Calculated properties

When ScB3N4 (space group Imm2) (in the AlB3N4 lattice) is calculated with LDA, the D(E) averaged from about 0.2 eV below to about 0.2 eV above E_F is 0.130 states/eV per atom. When Li3Y (space group Fm-3m) is calculated with WC, the D(E) averaged from about 0.2 eV below to about 0.2 eV above E_F is 1.211 states/eV per atom and the Fermi velocity averaged over the Fermi surface is 2.753 10⁵ m/s. When PbSi3Ge4 (space group P3m1) is calculated with r²SCAN+rVV10, the D(E) averaged from about 0.2 eV below to about 0.2 eV above E_F is 0.142 states/eV per atom. We ran r2SCAN on NbW2TiSi4 (space group Pmm2) and found that its D(E) averaged from about 0.2 eV below to about 0.2 eV above E_F is 0.451 states/eV per atom. When WAs (space group P63mc) is calculated with PBEsol, the D(E) averaged from about 0.2 eV below to about 0.2 eV above E_F is 0.987 states/eV per atom. When Ni3Ru3WTi (space group Pmm2) (+4.5% (100) biaxial strain) is calculated with rSCAN, the D(E) averaged from about 0.2 eV below to about 0.2 eV above E_F is 0.954 states/eV per atom. When titanium nitride (+1.5% strain along [111], no Poisson relaxation) is calculated with PBEsol, the D(E) averaged from about 0.2 eV below to about 0.2 eV above E_F is 0.412 states/eV per atom, the Fermi velocity averaged over the Fermi surface is 7.164 10⁵ m/s, the energy relative to the unstrained structure is 3.349 meV/atom and the uniaxial tensile stress (negative in compression) is 7.735 GPa. We ran r2SCAN on copper(II) sulfide (space group P6_3mc) and found that its D(E) averaged from about 0.2 eV below to about 0.2 eV above E_F is 0.735 states/eV per atom and its Fermi velocity averaged over the Fermi surface is 4.543 10⁵ m/s.